Simulation summary

Formula	Space group	Case	Theory	Remark	Result	measured
trigonal InAlNSb(11-20) surface	P3m1	5.8 Å slab	PBEsol	-	work function Φ 4.77 eV	-
monoclinic GaAl3PSb2As	Pm	-	PBEsol	-	atomic volume 25.1 Å^3/atom	-
orthorhombic VCoAg(100) surface	Imm2	7.4 Å slab	PBE	doubtful	surface energy σ 1.81 J/m2	-
CuAu-ordered AlInAs2	P-4m2	-	PET-MAD-S 1.6 (machine-learned potential)	-	Debye temperature from elastic constants 288.6 K	-
monoclinic ScAl3O6	Cm	neutral V_O defect (next to 1 Al and 2 Sc), 30-atom simulation cell, with respect to the elemental phases	MACE-MPA-0 (machine-learned potential)	-	formation energy E_f 7.22 eV	-
Co2GaAl	-	(110) film, about 8 Å thick, with Zn for the outermost Al	PBEsol	-	mean density of states in a window of roughly ±0.2 eV centred on EF 0.902 states/eV per atom; spin polarisation of the electronic states near the Fermi level -24.80 %; maximum atom-resolved spin moment 0.296 Bohr magnetons	-
rhombohedral perovskite KNbO3	-	Mo_Nb defect, 1 out of 7	optB88-vdW	-	calculated largest gap near EF 1.253 eV; calculated E_gap (HOMO-LUMO) 0.000 eV	-
trigonal In2NAs(11-20) surface	P3m1	5.8 Å slab	PBEsol	-	CBM depth below vacuum 4.64 eV	-
monoclinic Sn2Si3C4Ge	Cm	N_C defect (next to 4 Sn), 1 out of 12	PBEsol	-	mean density of states in a window of roughly ±0.4 eV centred on EF 0.167 states/eV per atom	-
tetragonal TiTa2N3(001) surface	I4/mmm	13.0 Å slab	vdW-DF-cx	doubtful: it includes the strain energy of another functional's geometry	surface energy σ 1.55 J/m2	-
orthorhombic HfZr2CN2(001) surface	Immm	9.8 Å slab	PBE	-	surface energy σ 2.28 J/m2	-
GeSb2Se4	R3m	-	LDA	doubtful: the gap is so narrow that the bands may be inverted	me* 0.14 m₀	-
Sc3InGa2N6	C2/m	-	PBEsol	-	static dielectric constant κ 54.6	-
tetragonal HfO2(100) surface	-	7.2 Å slab	r2SCAN	doubtful: it includes the strain energy of another functional's geometry	surface energy σ 1.26 J/m2	-
cubic ordered Al0.25Ga0.75Sb	P-43m	-	PBE	-	atomic volume 29.9 Å^3/atom	-
AlInGa2Sb2As2	Pm	-	PET-MAD-S 1.6 (machine-learned potential)	-	Voigt–Reuss–Hill shear modulus 30.43 GPa; aggregate Young's modulus Y (VRH) 76.97 GPa; max. Γ phonon freq. (computed cell) 328.8 cm-1; ΔE_mix vs. Pm AlInGa2Sb4 and Pm AlInGa2As4 24.92 meV/atom	-
orthorhombic MgAg2(001) surface	Immm	17.7 Å slab	PET-OMAD-S (machine-learned potential)	-	surface energy σ 1.25 J/m2	-
monoclinic Ge3C2	Cm	-	PBE	-	mean density of states in a window of roughly ±0.4 eV centred on EF 0.203 states/eV per atom	-
trigonal SnGe5	P3m1	In_Sn defect, 1 out of 4	LAK	doubtful: it includes the strain energy of another functional's geometry	substitutional energy 0.17 eV	-
cubic Fe3Si(111) surface	Pm-3m	8.3 Å slab	PW91	-	mean density of states in a window of roughly ±0.2 eV centred on EF 0.758 states/eV per atom; spin polarisation of the electronic states near the Fermi level -41.53 %; maximum atom-resolved spin moment 2.247 Bohr magnetons	-
orthorhombic TiNbO4(010) surface	Cmmm	13.4 Å slab	LDA	-	surface energy σ 0.75 J/m2	-
rhombohedral La2NP	R-3m	O_N defect, biaxially strained by +1% in the (0001) plane ({111} in cubic notation), substituted fraction 1/7	LDA	doubtful: it includes the strain energy of another functional's geometry	substitutional energy -3.56 eV	-
tetragonal In2Te5	I4/m	-	MACE-MPA-0 (machine-learned potential)	-	formation energy -0.25 eV/atom	In2Te5 (phase not stated): formation enthalpy = -191.7 kJ/mol
MgV2O6	C2/m	(010) surface, 6.9 Å film	BLYP	-	ionisation energy 7.44 eV	-
SiO2	-	(001) film, about 8 Å thick	PBE	-	ionisation energy 6.81 eV	-
Mg2ZnO3	Immm	(001) surface, 9.1 Å film	SevenNet-0 (machine-learned potential)	-	surface energy σ 1.99 J/m2	-
trigonal ordered ZnSe0.5Te0.5	P3m1	neutral V_Se defect (site 1 of 3), 36-atom simulation cell, with respect to the elemental phases	PBE	-	formation energy E_f 3.19 eV	-
trigonal ZrPtS2Se2	P3m1	-	rev-vdW-DF2	-	mean density of states in a window of roughly ±0.4 eV centred on EF 0.142 states/eV per atom	-
orthorhombic Sc2Pt3Si2	Pbam	-	PBE	-	mean density of states in a window of roughly ±0.4 eV centred on EF 0.221 states/eV per atom	-
Al2PAs	P-4m2	Ti substituting for Al (next to 4 P), 1 in 16	PBE	-	lattice parameter a 3.985 Å; c-axis length 11.23 Å; average distance from the impurity site to the 4 nearest atoms 2.447 Å; volume change per atom 0.649 %	-
orthorhombic ordered Cd0.5Zn0.5O	Pmm2	neutral O_i defect, biaxial ε∥ = +1%, (100) plane in the ordered lattice's basis, cell size 32 atoms, μi at pure-element values	r2SCAN	doubtful: it includes the strain energy of another functional's geometry	formation energy E_f 0.81 eV	-
HfZrS2Te2	P3m1	-	PBE	-	mean density of states in a window of roughly ±0.4 eV centred on EF 0.224 states/eV per atom	-